Calculated properties

r2SCAN+rVV10 run on α-cristobalite SiO2(101) at a hydroxyl coverage of 4.9 nm⁻² (one OH per silanol Si), reaction O-W(NtBu)2(NMe2)* + H2 → O-WH(NtBu)2* + HNMe2 (co-reactant's ligand exchange; following O-H* + W(NtBu)2(NMe2)2 → O-W(NtBu)2(NMe2)* + HNMe2; the grafted W is bonded to one O of the surface), computational cell spanning 1.63 nm^2 (remark: not checked against measurements) finished: reactant adsorption energy (negative if bound) = -0.08 eV, overall reaction energy ΔE (isolated reactants → isolated products) = 0.92 eV, reaction energy ΔE at the best site sampled, with reactants and products at infinite separation = 0.83 eV, ΔE_rxn from separated reactants to products still adsorbed on the surface = -0.34 eV, ΔE for desorption of the volatile product = 1.26 eV
HSE06-D3(BJ)//r2SCAN+rVV10 run on (111) surface of silicon with one H atop every top-layer Si atom, etch step Br2(g) → Br (on a further H) + Br (on a further Si), with the surface's Si-Si and Si-H parted, which frees HBr, with the surface's Si-H formed (the first reaction of Br2 near the Si-Si back bond of (*Si)2SiBr2; once the site has reacted with 1 HBr), in-plane supercell area: 1.15 nm2 (remark: not checked against measurements) finished: adsorption energy before reaction (negative if bound) = -0.46 eV, reaction energy ΔEr from the isolated reactants to the product = -0.18 eV